Computed values

Compound; Symmetry; Theory; Result
Hf2Au8Al; Immm; r²SCAN; states at the Fermi level 0.28 per eV per atom
Yb2Pd3AuSi4; P-4m2; r²SCAN; states at the Fermi level 0.64 per eV per atom
Nb2O5; P21/m; r2SCAN+rVV10 shifted to the HSE06 gap; "onset of direct absorption at 1 per μm 4.38 eV; calculated onset above band gap 0.29 eV; onset of direct absorption at 10 per μm 4.87 eV; direct absorption at 589 nm 0.00 per μm; efficiency of an ideal solar cell 0.5 μm thick by direct absorption 0.0 %"
Sc5GeO5; C2/m, no. 12; r²SCAN; "plasma frequency 2.53 eV; rms Fermi velocity 4.17 ×10⁵ m/s; resistivity times mean free path 33.6 ×10⁻¹⁶ Ω m²; lowest plasma frequency 1.55 eV; highest plasma frequency 3.68 eV; resistivity times mean free path along best axis 16.9 ×10⁻¹⁶ Ω m²"
Tl2CuUBr8; P2/m, no. 10; r2SCAN+U shifted to the HSE06 gap; "refractive index at long wavelengths 2.25; electronic permittivity 5.08; refractive index at 589 nm 1.82; birefringence at long wavelengths 0.782; birefringence at 589 nm 0.854; onset of direct absorption at 1 per μm 1.33 eV"
vuagnatite (CaAlSiO4(OH)); -; r²SCAN; "electron density of states mass 0.43 m_e; effective density of conduction states at 300 K 7.2e+18 per cm³; distance to the next conduction band 1.41 eV; hole mass 4.7 m_e; hole density of states mass 6.8 m_e; effective density of valence states at 300 K 4.4e+20 per cm³"
Ta4W3Ru; Pmmm, no. 47; r²SCAN; "states at the Fermi level per eV per atom of its element (Ta 5d) 0.25; states at the Fermi level per eV per atom of its element (W 5d) 0.43; states at the Fermi level per eV per atom of its element (Ru 4d) 0.28"
ScCu4; I4/m, no. 87; r²SCAN; "unscreened plasma energy of free electrons 4.74 eV; least unscreened plasma energy over polarisations 4.56 eV; lowest plasmon 12.88 eV; plasmonic quality −ε1/ε2 at 633 nm 0.19; sunlight absorbed by an opaque piece 42 %; daylight through a 10 nm film 21 %"